First-principles data

Compound  Theory  Result
Sb2Se3 (100) (Pnma) covered by BiOCl (001) (P4/nmm)  r2SCAN+rVV10 with HSE06 band edges  VBO (BiOCl − Sb2Se3) -2.67 eV; CBO (BiOCl − Sb2Se3) -0.649 eV
PbBi2S4 (100) (Pnma) covered by SrF2 (111) (Fm-3m)  r2SCAN+rVV10 with HSE06 band edges  VBO (SrF2 − PbBi2S4) -4.12 eV; CBO (SrF2 − PbBi2S4) 3.67 eV